Task: estimate the DLPNO-CCSD(T)/CBS//B3LYP-D4 plus ωB97M-V/SMD solvation result for the aqueous cleavage of the Si-O bond of Si(OH)3-OH by HO2⁻ (keeping its O-O bond) (associative pathway, 3 additional explicit waters, etchant concentration 1 mol/L) (remark: this method missed its lab check; the change with temperature is unreliable).
Answer: common logarithm of the transition-state theory (TST) rate per bond per second in 1 molar etchant at 80 °C 3.7

Task: estimate the r2SCAN-D4/SMD//B3LYP-D4 result for H3PO4 attack on a GeCl3-OGeH3 cluster representing GeO2 with Ge–O bond rupture in aqueous medium (associative pathway, 3 additional explicit waters, etchant concentration 1 mol/L) (remark: this method missed its lab check; the change with temperature is unreliable).
Answer: common logarithm of the transition-state theory (TST) rate per bond per second in 1 molar etchant at 80 °C 2.9 and common logarithm of the transition-state theory (TST) rate per bond per second in 1 molar etchant at 160 °C 2.7

Task: estimate the LC-ωPBE-D3(BJ)/SMD//B3LYP-D4 result for the reaction of Si(OSiH3)2Cl–OSiH3 (model compound for SiO2) with HF and the H3O⁺ ion that cleaves the Si–O linkage in water (1 M pre-complexed etchant, +3 explicit H2O, associative route) (remark: this method missed its lab check; the change with temperature is unreliable).
Answer: log₁₀(k_TST/s⁻¹) per bond (80 °C, [preassociated etchant] = 1 M) 0.0

Q: What does PBE0-D3(BJ)/SMD//B3LYP-D4 give for H3PO4-assisted water attack on Si(SiH3)3–Cl (molecular model of halogen-etched silicon) with Si–Cl bond rupture in aqueous solution (associative pathway, 3 additional explicit waters, etchant concentration 1 mol/L) (remark: this method missed its lab check; the change with temperature is unreliable)?
A: The common logarithm of the transition-state theory (TST) rate per bond per second in 1 molar etchant at 80 °C is 4.7 and the common logarithm of the transition-state theory (TST) rate per bond per second in 1 molar etchant at 160 °C is 4.5.

Q: What does r2SCAN-D4/SMD//B3LYP-D4 give for the aqueous oxidation of the Si-Si bond of SiHF2-SiH3 (a cluster model of silicon) by peracetic acid (3 further explicit waters, etchant at 1 mol/L, multistep oxidation) (remark: this method missed its lab check; the change with temperature is unreliable)?
A: The common logarithm of the transition-state theory (TST) rate per bond per second in 1 molar etchant at 80 °C is 8.1.

Q: What does DLPNO-CCSD(T)/CBS//B3LYP-D4 plus ωB97M-V/SMD solvation give for the aqueous cleavage of the Si-N bond of SiCl(OH)2-NHSiH3 (a cluster model of nitride with leftover Cl) by HF (associative pathway, 3 additional explicit waters, etchant concentration 1 mol/L) (remark: this method missed its lab check; the change with temperature is unreliable; ωB97M-V's Si-N barriers are far below those from measured etch rates)?
A: The common logarithm of the transition-state theory (TST) rate per bond per second in 1 molar etchant at 80 °C is 3.4.

Q: What does LC-ωPBE-D3(BJ)/SMD//B3LYP-D4 give for the aqueous oxidation of the Si-Si bond of Si(SiH3)F2-SiH3 (a cluster model of silicon) by peracetic acid with HF (3 extra waters included explicitly, relative to the preassociated etchant at 1 M, multistep oxidation path) (remark: this method missed its lab check; the change with temperature is unreliable)?
A: The log₁₀(k_TST/s⁻¹) per bond (80 °C, [preassociated etchant] = 1 M) is 0.7.

Task: estimate the LC-ωPBE-D3(BJ)/SMD//B3LYP-D4 result for the aqueous cleavage of the Si-N bond of Si(NH2)3-NHSiH3 (a cluster model of silicon nitride) by HF2⁻ (3 further explicit waters, etchant at 1 mol/L, associative path) (remark: this method missed its lab check; the change with temperature is unreliable; probably overstates the barrier, as another protonated group would leave first; ωB97M-V's Si-N barriers are far below those from measured etch rates).
Answer: common logarithm of the transition-state theory (TST) rate per bond per second in 1 molar etchant at 80 °C 4.0

Q: What does ωB97M-V/C-PCM//B3LYP-D4 give for OH⁻ attack on Zn(OH)(H2O)2–OSn(OH)3 with Zn–O bond rupture in water (molecular model of indium, gallium, zinc or tin oxides such as IGZO or ITO) (with 3 extra water molecules treated explicitly, 1 mol L⁻¹ etchant, via hydrolysis) (remark: this method missed its lab check; the change with temperature is unreliable; the metal has fewer neighbors than in many solids, so may react far more easily than its film; the metal may hold too few waters; ωB97M-V's barriers on metals are below measured ones; forms with a further bridge, which can be much lower, were left out)?
A: The common logarithm of the transition-state theory (TST) rate per bond per second in 1 molar etchant at 80 °C is 4.3.

Q: What does LC-ωPBE-D3(BJ)/SMD//B3LYP-D4 give for the oxidation of the Ge–Si bond in the SiGe cluster model GeH3-SiH3 by H2O2 in aqueous solution (3 extra explicit H2O, [etchant] = 1 M, multistep oxidation pathway) (remark: this method missed its lab check; the change with temperature is unreliable; ωB97M-V's barriers for Ge and SiGe are far above those from measured etch rates)?
A: The common logarithm of the transition-state theory (TST) rate per bond per second in 1 molar etchant at 80 °C is -11.9.

Task: estimate the LC-ωPBE-D3(BJ)/SMD//B3LYP-D4 result for the aqueous cleavage of the B-O bond of B(OH)2-OPO(OH)2 (a cluster model of borophosphosilicate glass) by HF with H3O⁺ (3 further explicit waters, etchant at 1 mol/L, its parts already together, associative path) (remark: this method missed its lab check; the change with temperature is unreliable).
Answer: log₁₀(k_TST/s⁻¹) per bond (80 °C, [preassociated etchant] = 1 M) 5.9

Task: estimate the LC-ωPBE-D3(BJ)/SMD//B3LYP-D4 result for the aqueous-phase scission of the Si-C linkage by HF2⁻ in the SiF3-CH3 cluster representing an organosilicate low-κ dielectric (associative pathway, 3 additional explicit waters, etchant concentration 1 mol/L) (remark: this method missed its lab check; the change with temperature is unreliable).
Answer: common logarithm of the transition-state theory (TST) rate per bond per second in 1 molar etchant at 80 °C -6.1

Q: What does PBE0-D3(BJ)/SMD//B3LYP-D4 give for the wet-etch step in which aqueous HF2⁻ breaks the Si-O bond of the SiO2 cluster model SiF3-OSiH3 (associative pathway, 3 additional explicit waters, etchant concentration 1 mol/L) (remark: this method missed its lab check; the change with temperature is unreliable; rough, as its top isn't a saddle)?
A: The common logarithm of the transition-state theory (TST) rate per bond per second in 1 molar etchant at 80 °C is 7.1.

Task: estimate the DLPNO-CCSD(T)/CBS//B3LYP-D4 plus ωB97M-V/SMD solvation result for the aqueous wet-etch step in which water breaks the Si-Br bond of the post-halogen-etch silicon model cluster Si(SiH3)3-Br (in neat water with 3 additional explicit waters, associative route) (remark: this method missed its lab check; the change with temperature is unreliable; rough, as its top isn't a saddle).
Answer: lg(k/s⁻¹) per bond from Eyring theory in pure H2O at 80 °C 6.8 and lg(k/s⁻¹) per bond from Eyring theory in pure H2O at 160 °C 6.3

Task: estimate the DLPNO-CCSD(T)/CBS//B3LYP-D4 plus ωB97M-V/SMD solvation result for the aqueous cleavage of the Si-C bond of Si(OH)F2-CH2SiH3 (a cluster model of SiC or SiCO) by water (3 further explicit waters, in pure water, associative path) (remark: this method missed its lab check; the change with temperature is unreliable).
Answer: lg(k/s⁻¹) per bond from Eyring theory in pure H2O at 80 °C -14.3 and lg(k/s⁻¹) per bond from Eyring theory in pure H2O at 160 °C -10.8

Task: estimate the PBE0-D3(BJ)/SMD//B3LYP-D4 result for the wet-etch step in which aqueous H2PO4⁻ breaks the Ti-O bond of the TiO2 cluster model Ti(OH)3-OTi(OH)3 (extra explicit waters: 3, etchant: 1 M, path: new group binds to the metal first) (remark: this method missed its lab check; the change with temperature is unreliable; the metal has fewer neighbors than in many solids, so may react far more easily than its film; the metal may hold too few waters; ωB97M-V's barriers on metals are below measured ones; forms with a further bridge, which can be much lower, were left out).
Answer: common logarithm of the transition-state theory (TST) rate per bond per second in 1 molar etchant at 80 °C 4.8 and common logarithm of the transition-state theory (TST) rate per bond per second in 1 molar etchant at 160 °C 6.1